DFT results

magnesium monoxide, Ti substituting for Mg paired with B substituting for Mg, charge 0, spin 3/2, about C1 symmetry, nucleus: Mg with 6 O at 2.02 to 2.12 Å and 1 B at 2.53 Å, 4.26 Å from the atom with the most spin | r²SCAN on HSE06 geometries (remark: a state with opposed spins is lower; the ground state is unsure; the isotropic part lacks core polarization) | isotropic ²⁵Mg hyperfine coupling a: -1.36 MHz | axial ²⁵Mg hyperfine coupling b (A∥ = a + 2b): -0.07 MHz